At the DFT-PBEsol level, TiCo2Al (space group P4/mmm) shows a unit cell dimension a of 2.923 Å, a length of lattice vector c of 5.602 Å, a ρ of 6.684 g/cm3, an average nearest-neighbor distance of 2.494 Å and a smallest interatomic separation of 2.491 Å.